Simulation summary

1. Y2PdGa2 [C2/m]: PBEsol formation enthalpy -0.82 eV atom⁻¹